Formula & System & Method & Remark & Change in adsorption energy relative to the clean surface (positive = weaker binding) [eV] \\
\hline
NH3 on Rh(211) in the presence of preadsorbed EtCp (1.7 ligands/nm²) & 1.78 nm² cell & RPBE//rev-vdW-DF2 & the same calculation in rev-vdW-DF2 missed its lab check on clean surfaces; the clean surface's cell may differ in width & 0.28 \\
HCOOH adsorbed on Mo(110) with a precoverage of 1.7 (CH3)3CN nm⁻² & 1.75 nm² cell & optB88-vdW//rev-vdW-DF2 & the same calculation in rev-vdW-DF2 missed its lab check on clean surfaces; the clean surface's cell may differ in width & -0.06 \\
OOH adsorbed on Ru(0001) precovered with 2.9 CH2CHCH2 per nm² & 1.02 nm² cell & r2SCAN+rVV10//rev-vdW-DF2 & the same calculation in rev-vdW-DF2 missed its lab check on clean surfaces; an adsorbed state may be short-lived; a bond is so stretched that an adsorbate may be little more than its pieces; includes a transfer of charge that depends on the cell, and is probably overstated & 0.19 \\
Si2Cl6 adsorbed at Ni/Si-terminated NiSi(111) with 1.9 nm⁻² of pre-adsorbed Me-amd & 1.54 nm² cell, Me-amd: N,N'-dimethylacetamidinate & r2SCAN+rVV10//rev-vdW-DF2 & the same calculation in rev-vdW-DF2 missed its lab check on clean surfaces; the search may have missed a lower arrangement of the layer; the clean surface's cell may differ in width & -0.14 \\
Si2Cl6 adsorbed on Si-terminated Mo3Si(110) precovered with 5.9 Br per nm² & 1.35 nm² cell & RPBE//rev-vdW-DF2 & the same calculation in rev-vdW-DF2 missed its lab check on clean surfaces; it binds differently on the clean surface & -0.56 \\
SiH3Cl on the Si-terminated RhSi(011) surface (MnP type, axes b < a < c) with a precoverage of 8.8 Cl per nm² & 1.58 nm² cell & optB88-vdW//rev-vdW-DF2 & the same calculation in rev-vdW-DF2 missed its lab check on clean surfaces; an adsorbed state may be short-lived; it binds differently on the clean surface & 0.18 \\
SiH3SiH2 adsorbed on Ru/Si-terminated CsCl-type RuSi(110) precovered with 12.3 O per nm² & 0.97 nm² cell & optB88-vdW//rev-vdW-DF2 & the same calculation in rev-vdW-DF2 missed its lab check on clean surfaces; the surface itself rearranges; the layer rearranges into a lower form than its reference; a bond is so stretched that an adsorbate may be little more than its pieces; an adsorbed state may be short-lived; the search may have missed a lower arrangement of the layer; may include a further rebuilding of the surface; the clean surface was searched harder than the layer & 1.96 \\
Cu(dmap)2 adsorbed on Al-terminated θ-CuAl2(001) precovered with 2.7 C2H5 per nm² & 1.83 nm² cell, dmap: 1-dimethylamino-2-propoxide & r2SCAN+rVV10//rev-vdW-DF2 & the same calculation in rev-vdW-DF2 missed its lab check on clean surfaces; the surface itself rearranges; an adsorbed state may be short-lived; a bond is so stretched that an adsorbate may be little more than its pieces & -0.07 \\
HCl adsorbed on Ni-terminated δ-Ni2Si(100) (axes b < a < c) precovered with 9.6 SiCl per nm² & 1.05 nm² cell & r2SCAN+rVV10//rev-vdW-DF2 & the same calculation in rev-vdW-DF2 missed its lab check on clean surfaces; an adsorbed state may be short-lived; it binds differently on the clean surface & 0.38 \\
SiH3Cl adsorbed on Si-terminated NiSi2(111) precovered with 15.6 Ni per nm² & 1.15 nm² cell & r2SCAN+rVV10//rev-vdW-DF2 & the same calculation in rev-vdW-DF2 missed its lab check on clean surfaces; it binds differently on the clean surface & -1.88 \\
SiH3N(CH3)2 adsorbed on an IrSi(011) slab (axes b < a < c), Si-terminated and precovered with 7.6 Si per nm² & 1.57 nm² cell & RPBE//rev-vdW-DF2 & the same calculation in rev-vdW-DF2 missed its lab check on clean surfaces; a pose with a barely broken bond is lower; an adsorbed state may be short-lived; it may split as it lands & 0.41 \\
NH2* on Ir(211) at an acac precoverage of 1.6 nm⁻² & 1.82 nm² cell, acac: acetylacetonate & optB88-vdW//rev-vdW-DF2 & the same calculation in rev-vdW-DF2 missed its lab check on clean surfaces; the layer has a lower arrangement that the search missed; the search may have missed a lower arrangement of the layer; the clean surface's cell may differ in width & 0.14 \\
H2 adsorbed on Al/Rh-terminated RhAl(110) precovered with 4.9 I per nm² & 1.01 nm² cell & RPBE//rev-vdW-DF2 & the same calculation in rev-vdW-DF2 missed its lab check on clean surfaces; it may split as it lands & 0.38 \\
adsorbed TaF5 on the silicon-terminated (10-12) surface of TaSi2 already bearing 6.5 CH3 per square nanometer & 1.53 nm² cell & rev-vdW-DF2 & this method missed its lab check on clean surfaces; the surface itself rearranges; it binds differently on the clean surface & 0.28 \\
SiH3CH3 adsorbed on Si-terminated CoSi2(111) precovered with 5.4 Co per nm² & 1.12 nm² cell & r2SCAN+rVV10//rev-vdW-DF2 & the same calculation in rev-vdW-DF2 missed its lab check on clean surfaces; may include the slab's own magnetism; an adsorbed state may be short-lived; it may split as it lands; it binds differently on the clean surface & -1.46 \\
AlH(CH3)2 adsorbed on Al-terminated RuAl(100) precovered with 1.9 dmbd per nm² & 1.61 nm² cell, dmbd: 2,3-dimethylbutadiene & rev-vdW-DF2 & this method missed its lab check on clean surfaces; the clean surface's cell may differ in width & 0.22 \\
TiBr4 at Al-terminated TiAl(110) (γ phase) precovered by 7.3 Br per nm² & 1.37 nm² cell & rev-vdW-DF2 & this method missed its lab check on clean surfaces; the surface itself rearranges; an adsorbed state may be short-lived; the layer has a lower arrangement that the search missed; may include a further rebuilding of the surface; it binds differently on the clean surface & 1.82 \\
AlCl3* on Al/Ni-terminated NiAl(110) with 3.0 EtCp/nm² & 1.64 nm² cell & rev-vdW-DF2 & this method missed its lab check on clean surfaces; the clean surface's cell may differ in width; it binds differently on the clean surface & 0.26 \\
AlH(CH3)2 adsorbed on Al/Sc-terminated Al3Sc(111) precovered with 2.5 acac per nm² & 2.03 nm² cell, acac: acetylacetonate & r2SCAN+rVV10//rev-vdW-DF2 & the same calculation in rev-vdW-DF2 missed its lab check on clean surfaces; an adsorbed state may be short-lived; the clean surface's cell may differ in width & 0.54 \\
Ti(N(CH3)2)2Cl2 adsorbed on Si-terminated C54-TiSi2(111) precovered with 8.8 Cl per nm² & 1.36 nm² cell & rev-vdW-DF2 & this method missed its lab check on clean surfaces; the surface itself rearranges; the layer rearranges into a lower form than its reference; the search may have missed a lower arrangement of the layer; may include a further rebuilding of the surface; it binds differently on the clean surface & 1.18 \\